Simulation summary

When a (0001)-oriented surface of Re₂Hf [P6₃/mmc] is calculated with GGA-PBE, the surface energy σ is 2.96 J/m².

We ran r²SCAN on a (001)-oriented surface of Sn₄Pb₅Te₁₀ [C2/m] and found that its surface energy σ is 0.17 J/m².

We ran GGA-PBE on the (001) surface of CsCuNiSe2 [I-4m2] (another cut) and found that its surface energy σ is 0.49 J/m².

We ran r²SCAN on the (0001) surface of CuZnS2 [P3m1] and found that its surface energy σ is 0.43 J/m².

When a (001)-oriented surface of Hf₈P₉Se₇ [P4mm] is calculated with r2SCAN+rVV10, the surface energy σ is 0.33 J/m².

We ran GGA-PBE on the (10-12) surface of LiPt [P63/mmc] and found that its surface energy σ is 1.27 J/m².

We ran r²SCAN on a (101̄2)-oriented surface of ZnPdBa [P6₃/mmc] and found that its surface energy σ is 0.58 J/m².

When a (101̄1)-oriented surface of Rh₉Ba₂B₆ [P6/mmm] is calculated with r²SCAN, the surface energy σ is 1.72 J/m².

When a (112̄2)-oriented surface of CdGe₂I₆ [P3̄1m] is calculated with r2SCAN+D4, the surface energy σ is 0.19 J/m².

When a (110)-oriented surface of CaLi [Pm3̄m] is calculated with r2SCAN+rVV10, the surface energy σ is 0.55 J/m².

When the (010) surface of YNbN2Br2 [P2/c] is calculated with r2SCAN+rVV10, the surface energy σ is 0.11 J/m².

We ran r2SCAN+rVV10 on a (103)-oriented surface of PtCsGe₂Sb [I4mm] and found that its surface energy σ is 0.52 J/m².

We ran GGA-PBE on a (112̄0)-oriented surface of PtRb [P6₃/mmc] (remark: perhaps lowered by a distortion) and found that its surface energy σ is 0.31 J/m².

When a (001)-oriented surface of PtPdGe [Pnma] is calculated with r²SCAN, the surface energy σ is 1.25 J/m².

When the (011) surface of LaRuB2 [Pnma] is calculated with GGA-PBE, the surface energy σ is 1.20 J/m².

When the (0001) surface of LiW2P3 [P63/mmc] is calculated with GGA-PBE, the surface energy σ is 0.66 J/m².